DFT results

MgAgSe<sub>2</sub> (No. 123)
functional: DFT-r2SCAN
average volume per atom: 21 Å³/atom

AlNbB (No. 63)
functional: DFT-r2SCAN
average volume per atom: 13 Å³/atom

CsAuI2Cl (I4/mmm)
functional: r2SCAN+rVV10
average volume per atom: 37 Å³/atom

PdBa<sub>4</sub>P<sub>2</sub> (No. 122)
functional: r2SCAN+rVV10
average volume per atom: 33 Å³/atom

Ga<sub>2</sub>Ag<sub>3</sub>La<sub>4</sub> (No. 164)
functional: DFT-r2SCAN
average volume per atom: 26 Å³/atom

CaAg2In2 (P4/nmm)
functional: DFT-r2SCAN
average volume per atom: 24 Å³/atom

CuPuSnS3 (P21/m)
functional: DFT-r2SCAN
average volume per atom: 23 Å³/atom

FeScP (No. 62)
functional: DFT-r2SCAN
average volume per atom: 14 Å³/atom

In<sub>6</sub>IrSr (No. 51)
functional: DFT-r2SCAN
average volume per atom: 25 Å³/atom

Fe<sub>4</sub>YSi<sub>2</sub> (No. 58)
functional: DFT-r2SCAN
average volume per atom: 14 Å³/atom

ThCaK<sub>2</sub>Te<sub>4</sub> (No. 10)
functional: r2SCAN+rVV10
average volume per atom: 37 Å³/atom

MgIn4 (C2)
functional: DFT-r2SCAN
average volume per atom: 26 Å³/atom

Li<sub>4</sub>CaB<sub>10</sub>O<sub>20</sub>H<sub>4</sub> (No. 30)
functional: DFT-r2SCAN
average volume per atom: 9 Å³/atom

Mo<sub>5</sub>VNb<sub>2</sub> (No. 139)
functional: DFT-r2SCAN
average volume per atom: 16 Å³/atom

PuGd<sub>2</sub>O<sub>6</sub> (No. 164)
functional: DFT-r2SCAN
average volume per atom: 13 Å³/atom

CoMnV<sub>6</sub> (No. 123)
functional: DFT-r2SCAN
average volume per atom: 12 Å³/atom